Calculated properties

PET-OMat-S (machine-learned potential) gives Al3CoCu2Sc2Zr (Amm2) a lowest optical phonon frequency at Γ (imaginary shown as negative) of 129.8 cm⁻¹.

r2SCAN gives a neutral vacant Ti site (next to 10 Al and 2 Ti) in Al7NiTi4 (Immm) (36-atom cell, from the pure elements) a formation energy of 2.67 eV.

LDA gives a two-dimensional structure of Ag2Cl6Hf (P-31m) (4 layers) (remark: doubtful: the cell may not be fully relaxed) a VBM depth below vacuum of 7.10 eV.

r2SCAN+rVV10 predicts that the CeO6Ti2 (11-20) surface (P-31m) (10.1 Å film) has a γ_surf of 1.29 J m-2.

r2SCAN+SOC gives Ag8Sb (I4/mmm) (remark: doubtful: it includes the strain energy of another functional's geometry) a formation energy from the elements of 0.03 eV per atom.

SOGGA gives an O atom occupying a N lattice site (site 2 of 4) in Al3N8Sc5 (P2/m) (1 in 16) a calculated largest energy gap near the Fermi level of 0.383 eV and a calculated gap between the highest occupied and lowest unoccupied levels of 0.000 eV.

r2SCAN+SOC gives a Ge atom occupying a Si lattice site in RuSi2Ta2 (C2/m) (1 in 12) (remark: doubtful: it includes the strain energy of another functional's geometry) a ΔE_sub of 0.92 eV.

PBEsol predicts that an In atom occupying an Al lattice site in AgAl (Fd-3m) (1 in 16) has an average DOS within approximately ±0.4 eV of the Fermi level of 0.349 states/eV per atom.

LAK predicts that the Hg3SSe2 (1 0 0) surface (Cmc21) (19.2 Å film) (remark: doubtful: it includes the strain energy of another functional's geometry) has a γ_surf of 0.17 J m-2.

r2SCAN+SOC predicts that the (001) surface of K2Pd3Te4 (Fmmm) (6.7 Å film) (remark: doubtful: it includes the strain energy of another functional's geometry) has a γ_surf of 0.09 J m-2.

r2SCAN predicts that HfN2Ti (P-3m1) has an atomic volume of 10.5 Å^3/atom.

WC predicts that a neutral vacant Y site (site 4 of 4) in YAM (Al2O9Y4) (60-atom cell) has a total spin moment per cell of 3 μB and a highest spin moment of any atom of 0.575 μB.

r2SCAN gives a slab cut parallel to the (100) plane of CaMn2NP (about 7 Å thick (on the ordered crystal's own axes), with Fe for the outermost Mn) a highest spin moment of any atom of 1.969 μB.

HISS predicts that Ca3Ga8Ni3 (P-1) has an average DOS within approximately ±0.4 eV of the Fermi level of 0.234 states/eV per atom.

HSE06 predicts that IrSi3U (I4mm) has an average DOS within approximately ±0.4 eV of the Fermi level of 0.337 states/eV per atom, a spin polarisation near the Fermi level of 20.48 % and a highest spin moment of any atom of 2.151 μB.

MACE-MPA-0 (machine-learned potential) gives the Au3Ca2Sr (1 0 1) surface (P4/mmm) (10.3 Å film) a γ_surf of 0.64 J m-2.

PBEsol gives the alpha-Cl4Th (0 0 1) surface (12.8 Å film) a VBM depth below vacuum of 8.34 eV.

PBEsol gives the GeMnSr (1 0 0) surface (P4/nmm) (9.9 Å film) a total magnetic moment per atom of 0.78 μB/atom.

HSE06 gives LaO6SbZr (P312) a calculated largest energy gap near the Fermi level of 5.146 eV and a calculated gap between the highest occupied and lowest unoccupied levels of 5.146 eV.

HSE06 gives the Ca2FeN2 (0 0 1) surface (C2/m) (11.2 Å film) (remark: not the ground state; doubtful) an E_vac − E_CBM of 1.21 eV.

optB88-vdW predicts that an Au atom occupying a Ni lattice site in Cr3Ni (Pm-3n) (1 in 8) has an average DOS within approximately ±0.4 eV of the Fermi level of 1.380 states/eV per atom.

PBEsol predicts that a La atom occupying a Ba lattice site (site 2 of 2) in Ba4O12Ru3Ti (R-3m) (1 in 8) has an average DOS within approximately ±0.4 eV of the Fermi level of 0.445 states/eV per atom, a spin polarisation near the Fermi level of -18.59 %, a total spin moment per cell of 5.084 μB and a highest spin moment of any atom of 0.719 μB.

DSH gives half-Heusler AsIrZr a calculated largest energy gap near the Fermi level of 0.949 eV and a calculated gap between the highest occupied and lowest unoccupied levels of 0.949 eV.

r2SCAN gives a two-dimensional structure of HfS8Ti2Zr (C2/m) (2 layers) a VBM depth below vacuum of 6.36 eV.